Simulation summary

Task: estimate the hybrid DFT (HSE06) result for tetragonal In$_4$Pt$_3$IrSr$_2$ [P$\bar{4}$m2] (under an applied pressure of 6 GPa).
Answer: V/N 21.6 Å3/atom

Task: estimate the rVV10 result for triclinic C$_9$H$_9$NO$_2$ [P$\bar{1}$] (biaxially strained by -1.2% in the (001) plane).
Answer: conduction-band effective mass 1.40 mₑ

Task: estimate the DFT (r2SCAN) result for Ca2Cu3PdGe2P2 [C2] (+1.6% biaxial strain in the (001) plane).
Answer: maximum first-shell bond length around copper 2.479 angstrom and lattice strain Δd/d$_0$ of the (001) planes -1.461 %

Task: estimate the DFT (PBEsol) result for trigonal Ru$_2$CaBa$_3$Se$_9$ [P$\bar{3}$m1].
Answer: V/N 26.0 Å3/atom